| compound | system | theory | remark | shortest adsorbate–surface C–Hf distance [Å] | shortest adsorbate–surface O–Hf distance [Å] | shortest adsorbate–surface C–O distance [Å] | largest change in d(C–O) from the free to the adsorbed molecule [Å] |
|---|---|---|---|---|---|---|---|
| CO$_2$ on hydroxylated monoclinic HfO$_2$(-111) with 2.3 terminal and 2.3 bridging OH per nm² | molecularly adsorbed at 0.76 per nm² | r2SCAN+rVV10 | at best metastable, as a reacted form is lower in r2SCAN+rVV10 | 2.66 | 2.28 | 1.37 | 0.104 |